Simulation summary

Compound	Space group	System	Functional	Result	experimental value
LiTaTeO6	P-31c, trigonal	temperature: 300	r²SCAN	c-axis phonon thermal conductivity κph at room temperature (Boltzmann transport equation, r²SCAN meta-GGA) 17.37 W/(m·K)	-
PuNbO4	C2/c, monoclinic	-	r²SCAN	average volume per atom 13.1 Å3/atom	-
La3Ta2N6(001) surface	I4/mmm, tetragonal	-	r²SCAN	surface energy σ 1.09 J m⁻²	-
Zn4O(AsO4)2	P2_1/c, monoclinic	start: r²SCAN	G₀W₀@r2SCAN	lowest direct Eg^QP (G0W0 from r2SCAN) 4.65 eV; minimum direct gap minus fundamental gap from G0W0 on top of r2SCAN 0.00 eV	-
sodium chromium oxide (NaCrO2)	P6_3/mmc, hexagonal	-	r2SCAN+U	ΔHf -2.26 eV per atom	NaCrO2 (hexagonal, R-3m): formation enthalpy = -876.5 kJ/mol (298 K)
kesterite-type Cu2ZnSiTe4	-	temperature: 300, grain: 50	Boltzmann equation in r2SCAN	direction-averaged lattice contribution to the thermal conductivity at room temperature from Boltzmann transport theory at the r2SCAN level 7.80 W/(m·K); minimum principal component of κph(300 K) from the BTE at the r²SCAN level 7.72 W/(m·K); ratio of maximum to minimum directional lattice thermal conductivity at room temperature from the Boltzmann transport equation with the r2SCAN functional 1.02; ⟨Γ/ω⟩ (phonon BTE, r2SCAN, 300 K) 1.13 %; fraction of the phonon thermal conductivity carried by interband tunneling at room temperature (r2SCAN BTE) 1.04 %; direction-averaged κL (r2SCAN, 300 K, 50 nm grains) 2.8 W/(m·K)	-
Cu2ScSe3	C2/m, monoclinic	-	r²SCAN	mass density 5.40 g/cm³; formation energy ΔEcp relative to the most competing phases 48 meV atom⁻¹; cohesive energy of the solid 4.12 eV per atom; total density of states (TDOS) at EF 0.50 per eV per atom	-
ZrWMo(100) surface	Imma, orthorhombic	-	r²SCAN	surface energy σ 2.94 J m⁻²	-